First-principles data

crystal & case & theory & remark & Fermi level position above the SnO VBM where the stable charge state changes between 0 and -1 [eV] \\
\hline
interstitial H near the interface of amorphous Al2O3 on SnO(001) & 0.0 Å into the SnO from interface 1, bonded to 1 O at charge +1, bonded to 1 Sn at charge -1 & HISS & one site in one model; a metastable level in HSE06; includes a wider rearrangement of the stack; the H stays a proton, with its electrons on the stack's own atoms; the same calculation in HSE06 missed its lab check & 0.02 \\